We ran r2SCAN ΔSCF on r2SCAN+rVV10 geometries on a surface N atom (bonded to H and Si, and to Si of the adsorbate; donating an H bond to N; level with the adsorbate-free surface's top heavy atom) beside the adsorbed product of the step N-H* + SiMe3Cl → N-SiMe2Cl* + CH4 on (0001) surface of β-Si3N4 with NH2 and NH coverages of 6.0 and 6.0 nm⁻² (surface coverage 0.67 nm⁻²) (remark: its lab check passed, but had no case like this; the product may have lower forms) and found that its core-level N 1s binding energy (from the vacuum level of the adsorbate-free surface, calibrated to one measured line) is 401.23 eV, its core-level N 1s binding-energy shift (relative to the substrate's own line) is 0.81 eV, its initial-state part of the N 1s shift (relative to the substrate's own line) is 0.41 eV and its final-state (screening) part of the N 1s shift (relative to the substrate's own line) is 0.40 eV.
We ran PBEsol ΔSCF on r2SCAN+rVV10 geometries on an N atom (in C2H6NSi; bonded to 2 C and Si; accepting an H bond from O) of the adsorbed product of the step O-SiH(NMe2)2* → O-SiH(NMeCH2)* + HNMe2 (earlier: SiH(NMe2)3 binds at O-H and loses NMe2 as HNMe2) on non-crystalline SiO2 carrying 4.1 OH per nm² of surface (surface coverage 0.69 nm⁻²) (remark: its lab check passed, but had no case like this; one small patch, and a learned potential made the glass; the surface is metastable, as it has a lower form; the product may have lower forms) and found that its core-level N 1s binding energy (from the vacuum level of the adsorbate-free surface, calibrated to one measured line) is 404.76 eV.